Computed values

Q: What does r2SCAN+rVV10 give for BaSrMgBi2 (#36)?
A: The rms vibrational amplitude of Ba in the a direction at 298 K is 0.116 Å, the √⟨u_b²⟩ of Ba at 298 K is 0.112 Å, the root mean square atomic displacement (Ba, ∥ c, 298 K) is 0.170 Å, the rms vibrational amplitude of Sr in the a direction at 298 K is 0.107 Å, the √⟨u_b²⟩ of Sr at 298 K is 0.133 Å and the root mean square atomic displacement (Sr, ∥ c, 298 K) is 0.104 Å.

Q: What does r2SCAN+rVV10 give for CsAuS (Cmcm)?
A: The rms vibrational amplitude of Cs in the a direction at 298 K is 0.190 Å, the √⟨u_b²⟩ of Cs at 298 K is 0.158 Å, the root mean square atomic displacement (Cs, ∥ c, 298 K) is 0.174 Å, the rms vibrational amplitude of Au in the a direction at 298 K is 0.170 Å, the √⟨u_b²⟩ of Au at 298 K is 0.151 Å and the root mean square atomic displacement (Au, ∥ c, 298 K) is 0.157 Å.

Q: What does DFT-r2SCAN give for La2HfO5 (#62)?
A: The rms vibrational amplitude of O in the a direction at 298 K is 0.090 Å, the √⟨u_b²⟩ of O at 298 K is 0.079 Å and the root mean square atomic displacement (O, ∥ c, 298 K) is 0.097 Å.

Q: What does DFT-r2SCAN give for Ba2MgC6O6N6 (#148)?
A: The root mean square atomic displacement (O, ∥ c, 298 K) is 0.117 Å, the r.m.s. amplitude of thermal vibration of O transverse to the c-axis at T = 298 K is 0.085 Å, the root mean square atomic displacement (N, ∥ c, 298 K) is 0.124 Å and the r.m.s. amplitude of thermal vibration of N transverse to the c-axis at T = 298 K is 0.078 Å.

Q: What does DFT-r2SCAN give for AgPdRhO4 (#74)?
A: The rms vibrational amplitude of Rh in the a direction at 298 K is 0.063 Å, the √⟨u_b²⟩ of Rh at 298 K is 0.077 Å, the root mean square atomic displacement (Rh, ∥ c, 298 K) is 0.065 Å, the rms vibrational amplitude of O in the a direction at 298 K is 0.080 Å, the √⟨u_b²⟩ of O at 298 K is 0.089 Å and the root mean square atomic displacement (O, ∥ c, 298 K) is 0.080 Å.

Q: What does r2SCAN+rVV10 give for RbNbOBr4 (C2)?
A: The rms vibrational amplitude of Rb in the a direction at 298 K is 0.231 Å, the √⟨u_b²⟩ of Rb at 298 K is 0.136 Å, the root mean square atomic displacement (Rb, ∥ c, 298 K) is 0.143 Å, the rms vibrational amplitude of Nb in the a direction at 298 K is 0.128 Å, the √⟨u_b²⟩ of Nb at 298 K is 0.085 Å and the root mean square atomic displacement (Nb, ∥ c, 298 K) is 0.114 Å.

Task: estimate the r2SCAN+U result for NiInF6 (#2).
Answer: rms vibrational amplitude of F in the a direction at 298 K 0.111 Å, √⟨u_b²⟩ of F at 298 K 0.114 Å and root mean square atomic displacement (F, ∥ c, 298 K) 0.115 Å

Q: What does r2SCAN+rVV10 give for Ag3VSeS3 (#160)?
A: The root mean square atomic displacement (Ag, ∥ c, 298 K) is 0.199 Å, the r.m.s. amplitude of thermal vibration of Ag transverse to the c-axis at T = 298 K is 0.195 Å, the root mean square atomic displacement (V, ∥ c, 298 K) is 0.122 Å, the r.m.s. amplitude of thermal vibration of V transverse to the c-axis at T = 298 K is 0.119 Å, the root mean square atomic displacement (Se, ∥ c, 298 K) is 0.139 Å and the r.m.s. amplitude of thermal vibration of Se transverse to the c-axis at T = 298 K is 0.170 Å.